First-principles data

PbSnSeTe [P4/mmm, tetragonal], at 2 GPa by LDA -> mean atomic volume 28.1 A^3/atom